The point defect In_Al in alpha-aluminium oxide [R-3c] (defect charge of 0) was studied in DFT-r2SCAN (remark: such values missed their lab check, which had only other elements), where its initial-state Al 2p binding-energy shift from the perfect crystal (one atom 2.8 Å from the defect's centre) equals 0.01 eV, its initial-state Al 2p binding-energy shift from the perfect crystal (mean over 3 atoms 2.9 Å from the defect's centre) equals 0.04 eV, its initial-state Al 2p binding-energy shift from the perfect crystal (mean over 2 atoms 3.2 Å from the defect's centre) equals -0.04 eV and its initial-state Al 2p binding-energy shift from the perfect crystal (one atom 3.7 Å from the defect's centre) equals 0.07 eV.

The point defect Al_i in wurtzite aluminium nitride (defect charge of +1) was studied in DFT-r2SCAN (remark: such values missed their lab check, which had only other elements), where its initial-state Al 2p binding-energy shift from the perfect crystal (one atom 0.0 Å from the defect's centre) equals -0.29 eV, its initial-state Al 2p binding-energy shift from the perfect crystal (one atom 2.4 Å from the defect's centre, the 3rd highest in value of 3 sorts there) equals 0.38 eV, its initial-state Al 2p binding-energy shift from the perfect crystal (mean over 2 atoms 2.4 Å from the defect's centre, the 2nd highest in value of 3 sorts there) equals 0.78 eV, its initial-state Al 2p binding-energy shift from the perfect crystal (mean over 2 atoms 2.4 Å from the defect's centre, the highest in value of 3 sorts there) equals 0.87 eV, its initial-state Al 2p binding-energy shift from the perfect crystal (one atom 2.5 Å from the defect's centre) equals 1.04 eV and its initial-state Al 2p binding-energy shift from the perfect crystal (one atom 3.5 Å from the defect's centre) equals 0.44 eV.